{"compound": "ordered Mg₀.₅Hg₀.₅O", "space_group": "R3̄m, rhombohedral", "method": "r2SCAN shifted to the HSE06 gap", "photon energy at which the direct absorption coefficient reaches 1 μm⁻¹ [eV]": 3.85, "computed absorption threshold measured from the band-gap energy [eV]": 0.64, "photon energy at which the direct absorption coefficient reaches 10 μm⁻¹ [eV]": 4.46, "α_direct at λ = 589 nm [per μm]": 0.00, "ideal PCE at 0.5 μm absorber thickness (direct transitions only) [%]": 0.2}
{"compound": "C₉H₂₁O₄P", "space_group": "P6₃, hexagonal", "method": "r2SCAN+rVV10 shifted to the HSE06 gap", "photon energy at which the direct absorption coefficient reaches 1 μm⁻¹ [eV]": 7.33, "computed absorption threshold measured from the band-gap energy [eV]": 0.17, "photon energy at which the direct absorption coefficient reaches 10 μm⁻¹ [eV]": 7.72, "α_direct at λ = 589 nm [per μm]": 0.00, "ideal PCE at 0.5 μm absorber thickness (direct transitions only) [%]": 0.0}
{"compound": "ZnF₂·4H₂O", "space_group": "Pca2₁, orthorhombic", "method": "r2SCAN+rVV10 shifted to the HSE06 gap", "photon energy at which the direct absorption coefficient reaches 1 μm⁻¹ [eV]": 7.87, "computed absorption threshold measured from the band-gap energy [eV]": 0.74, "photon energy at which the direct absorption coefficient reaches 10 μm⁻¹ [eV]": 8.89, "α_direct at λ = 589 nm [per μm]": 0.00, "ideal PCE at 0.5 μm absorber thickness (direct transitions only) [%]": 0.0}
{"compound": "Sr2I3Cl", "space_group": "C2/m", "method": "r2SCAN+rVV10 shifted to the HSE06 gap", "photon energy at which the direct absorption coefficient reaches 1 μm⁻¹ [eV]": 4.86, "computed absorption threshold measured from the band-gap energy [eV]": 0.13, "photon energy at which the direct absorption coefficient reaches 10 μm⁻¹ [eV]": 5.52, "α_direct at λ = 589 nm [per μm]": 0.00, "ideal PCE at 0.5 μm absorber thickness (direct transitions only) [%]": 0.0}
{"compound": "O₂Si", "space_group": "Cmcm, orthorhombic", "method": "r2SCAN shifted to the HSE06 gap", "photon energy at which the direct absorption coefficient reaches 1 μm⁻¹ [eV]": 9.09, "computed absorption threshold measured from the band-gap energy [eV]": 1.91, "photon energy at which the direct absorption coefficient reaches 10 μm⁻¹ [eV]": 9.50, "α_direct at λ = 589 nm [per μm]": 0.00, "ideal PCE at 0.5 μm absorber thickness (direct transitions only) [%]": 0.0}
{"compound": "Sr2Co(PO4)2", "space_group": "P21/c", "method": "r2SCAN+U shifted to the HSE06 gap", "photon energy at which the direct absorption coefficient reaches 1 μm⁻¹ [eV]": 5.67, "computed absorption threshold measured from the band-gap energy [eV]": 0.74, "photon energy at which the direct absorption coefficient reaches 10 μm⁻¹ [eV]": 7.13, "α_direct at λ = 589 nm [per μm]": 0.00, "ideal PCE at 0.5 μm absorber thickness (direct transitions only) [%]": 0.0}
{"compound": "Ba₃O₉TiZr₂", "space_group": "P3̄m1, trigonal", "method": "r2SCAN shifted to the HSE06 gap", "photon energy at which the direct absorption coefficient reaches 1 μm⁻¹ [eV]": 4.31, "computed absorption threshold measured from the band-gap energy [eV]": 0.25, "photon energy at which the direct absorption coefficient reaches 10 μm⁻¹ [eV]": 4.64, "α_direct at λ = 589 nm [per μm]": 0.00, "ideal PCE at 0.5 μm absorber thickness (direct transitions only) [%]": 0.0}
{"compound": "LaBiGeO5", "space_group": "Pbca", "method": "r2SCAN shifted to the HSE06 gap + SOC", "photon energy at which the direct absorption coefficient reaches 1 μm⁻¹ [eV]": 4.69, "computed absorption threshold measured from the band-gap energy [eV]": 0.19, "photon energy at which the direct absorption coefficient reaches 10 μm⁻¹ [eV]": 4.86, "α_direct at λ = 589 nm [per μm]": 0.00, "ideal PCE at 0.5 μm absorber thickness (direct transitions only) [%]": 0.0}
{"compound": "As₅BO₂₀Pb₆", "space_group": "P4̄, tetragonal", "method": "r2SCAN shifted to the HSE06 gap", "photon energy at which the direct absorption coefficient reaches 1 μm⁻¹ [eV]": 4.59, "computed absorption threshold measured from the band-gap energy [eV]": 0.13, "photon energy at which the direct absorption coefficient reaches 10 μm⁻¹ [eV]": 5.15, "α_direct at λ = 589 nm [per μm]": 0.00, "ideal PCE at 0.5 μm absorber thickness (direct transitions only) [%]": 0.0}
{"compound": "Cr₂CsF₁₁Sr₂", "space_group": "I4/mmm, tetragonal", "method": "r2SCAN+U shifted to the HSE06 gap", "photon energy at which the direct absorption coefficient reaches 1 μm⁻¹ [eV]": 6.88, "computed absorption threshold measured from the band-gap energy [eV]": 0.93, "photon energy at which the direct absorption coefficient reaches 10 μm⁻¹ [eV]": 6.91, "α_direct at λ = 589 nm [per μm]": 0.00, "ideal PCE at 0.5 μm absorber thickness (direct transitions only) [%]": 0.0}
{"compound": "Cl₆K₂MnZn", "space_group": "R3̄, rhombohedral", "method": "r2SCAN+U shifted to the HSE06 gap", "photon energy at which the direct absorption coefficient reaches 1 μm⁻¹ [eV]": 4.80, "computed absorption threshold measured from the band-gap energy [eV]": 1.00, "photon energy at which the direct absorption coefficient reaches 10 μm⁻¹ [eV]": 5.17, "α_direct at λ = 589 nm [per μm]": 0.00, "ideal PCE at 0.5 μm absorber thickness (direct transitions only) [%]": 0.0}
{"compound": "MgZnS2", "space_group": "P3m1", "method": "r2SCAN shifted to the HSE06 gap", "photon energy at which the direct absorption coefficient reaches 1 μm⁻¹ [eV]": 3.69, "computed absorption threshold measured from the band-gap energy [eV]": 0.03, "photon energy at which the direct absorption coefficient reaches 10 μm⁻¹ [eV]": 4.68, "α_direct at λ = 589 nm [per μm]": 0.00, "ideal PCE at 0.5 μm absorber thickness (direct transitions only) [%]": 0.6}
{"compound": "NaZnCrCl6", "space_group": "P-31c", "method": "r2SCAN+U shifted to the HSE06 gap", "photon energy at which the direct absorption coefficient reaches 1 μm⁻¹ [eV]": 4.21, "computed absorption threshold measured from the band-gap energy [eV]": 0.10, "photon energy at which the direct absorption coefficient reaches 10 μm⁻¹ [eV]": 4.45, "α_direct at λ = 589 nm [per μm]": 0.00, "ideal PCE at 0.5 μm absorber thickness (direct transitions only) [%]": 0.0}
{"compound": "Ba₃SSe₂", "space_group": "Immm, orthorhombic", "method": "r2SCAN+rVV10 shifted to the HSE06 gap", "photon energy at which the direct absorption coefficient reaches 1 μm⁻¹ [eV]": 3.07, "computed absorption threshold measured from the band-gap energy [eV]": 0.21, "photon energy at which the direct absorption coefficient reaches 10 μm⁻¹ [eV]": 3.35, "α_direct at λ = 589 nm [per μm]": 0.00, "ideal PCE at 0.5 μm absorber thickness (direct transitions only) [%]": 3.4}
{"compound": "BaBr₄CsLi", "space_group": "P2₁/m, monoclinic", "method": "r2SCAN+rVV10 shifted to the HSE06 gap", "photon energy at which the direct absorption coefficient reaches 1 μm⁻¹ [eV]": 5.83, "computed absorption threshold measured from the band-gap energy [eV]": 0.42, "photon energy at which the direct absorption coefficient reaches 10 μm⁻¹ [eV]": 6.23, "α_direct at λ = 589 nm [per μm]": 0.00, "ideal PCE at 0.5 μm absorber thickness (direct transitions only) [%]": 0.0}
{"compound": "Cl₆NaNiRh", "space_group": "P3̄1c, trigonal", "method": "r2SCAN+U shifted to the HSE06 gap", "photon energy at which the direct absorption coefficient reaches 1 μm⁻¹ [eV]": 3.55, "computed absorption threshold measured from the band-gap energy [eV]": 0.07, "photon energy at which the direct absorption coefficient reaches 10 μm⁻¹ [eV]": 3.67, "α_direct at λ = 589 nm [per μm]": 0.00, "ideal PCE at 0.5 μm absorber thickness (direct transitions only) [%]": 1.1}
{"compound": "Cs₂Mo₂O₇", "space_group": "C2/m, monoclinic", "method": "r2SCAN+rVV10 shifted to the HSE06 gap", "photon energy at which the direct absorption coefficient reaches 1 μm⁻¹ [eV]": 5.28, "computed absorption threshold measured from the band-gap energy [eV]": 0.13, "photon energy at which the direct absorption coefficient reaches 10 μm⁻¹ [eV]": 5.38, "α_direct at λ = 589 nm [per μm]": 0.00, "ideal PCE at 0.5 μm absorber thickness (direct transitions only) [%]": 0.0}
{"compound": "K2BiInO4", "space_group": "P2/m", "method": "r2SCAN shifted to the HSE06 gap", "photon energy at which the direct absorption coefficient reaches 1 μm⁻¹ [eV]": 3.46, "computed absorption threshold measured from the band-gap energy [eV]": 0.78, "photon energy at which the direct absorption coefficient reaches 10 μm⁻¹ [eV]": 3.95, "α_direct at λ = 589 nm [per μm]": 0.00, "ideal PCE at 0.5 μm absorber thickness (direct transitions only) [%]": 1.2}
{"compound": "C₂H₇GdO₈S", "space_group": "P1̄, triclinic", "method": "r2SCAN+rVV10 shifted to the HSE06 gap", "photon energy at which the direct absorption coefficient reaches 1 μm⁻¹ [eV]": 6.86, "computed absorption threshold measured from the band-gap energy [eV]": 0.09, "photon energy at which the direct absorption coefficient reaches 10 μm⁻¹ [eV]": 7.75, "α_direct at λ = 589 nm [per μm]": 0.00, "ideal PCE at 0.5 μm absorber thickness (direct transitions only) [%]": 0.0}
{"compound": "K₃P₂PuS₈", "space_group": "P2₁/c, monoclinic", "method": "r2SCAN+rVV10 shifted to the HSE06 gap", "photon energy at which the direct absorption coefficient reaches 1 μm⁻¹ [eV]": 2.79, "computed absorption threshold measured from the band-gap energy [eV]": 0.00, "photon energy at which the direct absorption coefficient reaches 10 μm⁻¹ [eV]": 5.25, "α_direct at λ = 589 nm [per μm]": 0.00, "ideal PCE at 0.5 μm absorber thickness (direct transitions only) [%]": 4.6}
{"compound": "C₃H₄CdIN₃S", "space_group": "P2₁/c, monoclinic", "method": "r2SCAN+rVV10 shifted to the HSE06 gap", "photon energy at which the direct absorption coefficient reaches 1 μm⁻¹ [eV]": 4.77, "computed absorption threshold measured from the band-gap energy [eV]": 0.10, "photon energy at which the direct absorption coefficient reaches 10 μm⁻¹ [eV]": 4.96, "α_direct at λ = 589 nm [per μm]": 0.00, "ideal PCE at 0.5 μm absorber thickness (direct transitions only) [%]": 0.0}
{"compound": "BeCl₃Rb", "space_group": "Cmc2₁, orthorhombic", "method": "r2SCAN+rVV10 shifted to the HSE06 gap", "photon energy at which the direct absorption coefficient reaches 1 μm⁻¹ [eV]": 7.21, "computed absorption threshold measured from the band-gap energy [eV]": 0.30, "photon energy at which the direct absorption coefficient reaches 10 μm⁻¹ [eV]": 7.97, "α_direct at λ = 589 nm [per μm]": 0.00, "ideal PCE at 0.5 μm absorber thickness (direct transitions only) [%]": 0.0}
{"compound": "Cs₂GdS₄Tm", "space_group": "P3̄m1, trigonal", "method": "r2SCAN+rVV10 shifted to the HSE06 gap", "remark": "4f levels left out", "photon energy at which the direct absorption coefficient reaches 1 μm⁻¹ [eV]": 3.61, "computed absorption threshold measured from the band-gap energy [eV]": 0.53, "photon energy at which the direct absorption coefficient reaches 10 μm⁻¹ [eV]": 3.75, "α_direct at λ = 589 nm [per μm]": 0.00, "ideal PCE at 0.5 μm absorber thickness (direct transitions only) [%]": 1.4}
{"compound": "C₁₂H₁₂Eu₂O₁₆", "space_group": "P1̄, triclinic", "method": "r2SCAN+rVV10 shifted to the HSE06 gap", "photon energy at which the direct absorption coefficient reaches 1 μm⁻¹ [eV]": 2.83, "computed absorption threshold measured from the band-gap energy [eV]": 0.01, "photon energy at which the direct absorption coefficient reaches 10 μm⁻¹ [eV]": 2.85, "α_direct at λ = 589 nm [per μm]": 0.00, "ideal PCE at 0.5 μm absorber thickness (direct transitions only) [%]": 6.4}
{"compound": "C₁₀H₈N₁₄O₁₀", "space_group": "P1̄, triclinic", "method": "r2SCAN+rVV10 shifted to the HSE06 gap", "photon energy at which the direct absorption coefficient reaches 1 μm⁻¹ [eV]": 3.38, "computed absorption threshold measured from the band-gap energy [eV]": 0.02, "photon energy at which the direct absorption coefficient reaches 10 μm⁻¹ [eV]": 3.52, "α_direct at λ = 589 nm [per μm]": 0.00, "ideal PCE at 0.5 μm absorber thickness (direct transitions only) [%]": 1.8}
{"compound": "C14H32MgN10O16", "space_group": "P-1", "method": "r2SCAN+rVV10 shifted to the HSE06 gap", "photon energy at which the direct absorption coefficient reaches 1 μm⁻¹ [eV]": 3.34, "computed absorption threshold measured from the band-gap energy [eV]": 0.02, "photon energy at which the direct absorption coefficient reaches 10 μm⁻¹ [eV]": 4.22, "α_direct at λ = 589 nm [per μm]": 0.00, "ideal PCE at 0.5 μm absorber thickness (direct transitions only) [%]": 0.6}
{"compound": "HoKSe₃Zn", "space_group": "Cmcm, orthorhombic", "method": "r2SCAN+rVV10 shifted to the HSE06 gap", "remark": "4f levels left out", "photon energy at which the direct absorption coefficient reaches 1 μm⁻¹ [eV]": 3.18, "computed absorption threshold measured from the band-gap energy [eV]": 0.19, "photon energy at which the direct absorption coefficient reaches 10 μm⁻¹ [eV]": 3.69, "α_direct at λ = 589 nm [per μm]": 0.00, "ideal PCE at 0.5 μm absorber thickness (direct transitions only) [%]": 2.7}
{"compound": "CmSI", "space_group": "R3̄m, rhombohedral", "method": "r2SCAN+rVV10 shifted to the HSE06 gap", "photon energy at which the direct absorption coefficient reaches 1 μm⁻¹ [eV]": 3.65, "computed absorption threshold measured from the band-gap energy [eV]": 0.27, "photon energy at which the direct absorption coefficient reaches 10 μm⁻¹ [eV]": 3.90, "α_direct at λ = 589 nm [per μm]": 0.00, "ideal PCE at 0.5 μm absorber thickness (direct transitions only) [%]": 0.8}
{"compound": "C10H16O2", "space_group": "Cc", "method": "r2SCAN+rVV10 shifted to the HSE06 gap", "photon energy at which the direct absorption coefficient reaches 1 μm⁻¹ [eV]": 5.44, "computed absorption threshold measured from the band-gap energy [eV]": 0.15, "photon energy at which the direct absorption coefficient reaches 10 μm⁻¹ [eV]": 7.11, "α_direct at λ = 589 nm [per μm]": 0.00, "ideal PCE at 0.5 μm absorber thickness (direct transitions only) [%]": 0.0}
{"compound": "LiPbBiCl6", "space_group": "P-31c", "method": "r2SCAN+rVV10 shifted to the HSE06 gap", "photon energy at which the direct absorption coefficient reaches 1 μm⁻¹ [eV]": 3.96, "computed absorption threshold measured from the band-gap energy [eV]": 0.06, "photon energy at which the direct absorption coefficient reaches 10 μm⁻¹ [eV]": 4.44, "α_direct at λ = 589 nm [per μm]": 0.00, "ideal PCE at 0.5 μm absorber thickness (direct transitions only) [%]": 0.0}
{"compound": "AgCl₈Pu₂Tl", "space_group": "P2/m, monoclinic", "method": "r2SCAN+rVV10 shifted to the HSE06 gap", "photon energy at which the direct absorption coefficient reaches 1 μm⁻¹ [eV]": 3.67, "computed absorption threshold measured from the band-gap energy [eV]": 0.28, "photon energy at which the direct absorption coefficient reaches 10 μm⁻¹ [eV]": 5.85, "α_direct at λ = 589 nm [per μm]": 0.00, "ideal PCE at 0.5 μm absorber thickness (direct transitions only) [%]": 0.4}
{"compound": "BaNiO₇P₂", "space_group": "P1̄, triclinic", "method": "r2SCAN+U shifted to the HSE06 gap", "photon energy at which the direct absorption coefficient reaches 1 μm⁻¹ [eV]": 5.14, "computed absorption threshold measured from the band-gap energy [eV]": 0.01, "photon energy at which the direct absorption coefficient reaches 10 μm⁻¹ [eV]": 6.49, "α_direct at λ = 589 nm [per μm]": 0.00, "ideal PCE at 0.5 μm absorber thickness (direct transitions only) [%]": 0.0}